r2SCAN+rVV10 predicts that Ba2CdAs2 (space group Cmc21) has a lowest antisite pair formation energy of 2.58 eV.